Computed values

SevenNet-l3i5+D3(BJ) (machine-learned potential) predicts that Se-site Br (site 2 of 2) in hexagonal WSSe (space group P-6m2) (sublattice concentration 1/16) has an energy of substitution of 0.3 eV.
PBEsol predicts that B substituting for Al in Sc2AlN3 (space group Cmc21) (1 in 6) has an energy of substitution of 1.9 eV.
optB88-vdW predicts that In-site Pb (next to 4 Sb) in trigonal In3PSb2 (space group P3m1) (sublattice concentration 1/12) (remark: doubtful: it includes the strain energy of another functional's geometry) has an energy of substitution of 0.8 eV.
r2SCAN predicts that Sb-site Si in pyrite-type platinum diantimonide (space group Pa-3) (sublattice concentration 1/32) has an energy of substitution of 0.6 eV.
PET-OMAD-S (machine-learned potential) gives Ga-site In in trigonal Cu2GaScO4 (space group P-3m1) (sublattice concentration 1/4) an energy of substitution of 0.7 eV.
PBE predicts that Ti substituting for W in WMoN2 (space group P63/mmc) (1 in 8) (remark: doubtful: it includes the strain energy of another functional's geometry) has an energy of substitution of -3.6 eV.
PBEsol gives Cd-site In in tetragonal Y2CdS4 (space group I4_1/amd) (sublattice concentration 1/4) an energy of substitution of 0.5 eV.
PBEsol predicts that Hg substituting for In in InBr (space group Cmcm) (1 in 12) (remark: doubtful: it includes the strain energy of another functional's geometry) has an energy of substitution of 0.5 eV.
PET-MAD-S 1.6 (machine-learned potential) gives Ge substituting for Ga in GaAlSb2 (space group R3m) (1 in 7) an energy of substitution of 0.8 eV.
r2SCAN predicts that Sb-site Si (next to 1 Ga and 3 In) in triclinic In2Ga3As3Sb2 (space group P1) (sublattice concentration 1/6) (remark: doubtful) has an energy of substitution of 0.8 eV.
PBEsol predicts that F substituting for O (site 1 of 3) in Mg2Zn3O5 (space group C2/m) (1 in 15) (remark: doubtful: it includes the strain energy of another functional's geometry) has an energy of substitution of 0.9 eV.
LDA gives V substituting for Mo in MoWS4 (space group P-6m2) (1 in 4) an energy of substitution of 0.0 eV.